Computed values

DFT (r2SCAN) predicts that the Zn-F pair (Zn on Cu's site and F on Cu's site) in Cu [Fm-3m] (108-site supercell, 2.35 Å apart, on lattice sites 2.53 Å apart, sharing 3 host neighbours) has a shortest F-Cu interatomic distance of 2.26 Å and an offset Δr(F) from the lattice site of 0.40 Å.